Calculated properties

Within HSEsol, AsGaInP (Pmm2) is found to have a theoretical bandgap energy of 1.06 eV.
AlNO4 (P21) was studied in PBE (remark: doubtful: it includes the strain energy of another functional's geometry), where its ΔHf equals -0.93 eV per atom.
Within MEAM (force field), MnFe2Ni9 (Cmmm) (+0.8% biaxial strain in the (001) plane) is found to have a volume of 11.3 Å3/atom.
Cu2HN (R3m) was studied in PBE, where its volume equals 10.0 Å3/atom.
Within TPSS, ordered Cd0.25Zn0.75O (I-42m) is found to have a ΔHf of -1.30 eV per atom.
ordered Sc0.875In0.125N (C2/m) was studied in PBE, where its CBM effective mass equals 0.33 mₑ.
A two-dimensional crystal of molybdenum diselenide was studied in PBE0@PBE, where its theoretical bandgap energy equals 2.84 eV.
Cs2TeSe2 (Cmc21) was studied in PW91, where its hole effective mass mh* harmonically averaged over directions equals 1.594 mₑ.